With optB88-vdW, we obtain for tetragonal CdIn2O4 (P-42m) (remark: doubtful: it includes the strain energy of another functional's geometry) a heat of formation of -1.3 eV per atom.
Calculations on monoclinic BaAg2PbSSe3 (Cm) with r2SCAN yield a heat of formation of -0.8 eV per atom.
With r2SCAN, we obtain for tetragonal CuHg2GaTe4 (I-42m) a heat of formation of -0.3 eV per atom.
With OFR2, we obtain for tetragonal V4Fe5Ga (P4/mmm) a heat of formation of -0.2 eV per atom.
With r2SCAN, we obtain for CaV2In4 (I4/mmm) (remark: not the ground state) a heat of formation of -0.1 eV per atom.
Calculations on hexagonal Zr4AuAsO2 (P-6m2) with LAK (remark: doubtful: it includes the strain energy of another functional's geometry) yield a heat of formation of -1.6 eV per atom.
Calculations on Tl3SbF6 (R3) with SevenNet-l3i5 (machine-learned potential) yield a heat of formation of -2.1 eV per atom.
With BLYP, we obtain for Cu8AgAu (P2/m) (remark: doubtful: it includes the strain energy of another functional's geometry) a heat of formation of 0.1 eV per atom.
With revTPSS, we obtain for orthorhombic Zr4InBi (Cmmm) (remark: doubtful: it includes the strain energy of another functional's geometry) a heat of formation of -0.3 eV per atom.
With HSE06, we obtain for rhombohedral ordered Mg0.5Zn0.5NbPt2 (R-3m) (remark: doubtful: it includes the strain energy of another functional's geometry) a heat of formation of -0.6 eV per atom.
Calculations on monoclinic ordered NiGe0.5Si0.5 (P2_1) with vdW-DF (remark: doubtful: it relaxed to a cell whose proportions differ from the given one's by over 8%) yield a heat of formation of -0.1 eV per atom.
Calculations on orthorhombic Pb2CdS3 (Immm) with PET-OMat-S (machine-learned potential) yield a heat of formation of -0.5 eV per atom.